{"compound": "SrPb3Mn4O4(BO3)4", "space_group": "Pm", "method": "r2SCAN+U", "maximum local magnetic moment [μ_B]": 3.31, "saturation magnetic polarisation J_s [T]": 0.55, "ferromagnetic stabilization energy relative to the lowest competing magnetic order [meV per magnetic atom]": 2}
{"compound": "Ca₄MnSe₅", "space_group": "R3̄m, rhombohedral", "method": "r2SCAN+rVV10", "maximum local magnetic moment [μ_B]": 4.49, "saturation magnetic polarisation J_s [T]": 0.00, "ferromagnetic stabilization energy relative to the lowest competing magnetic order [meV per magnetic atom]": -30}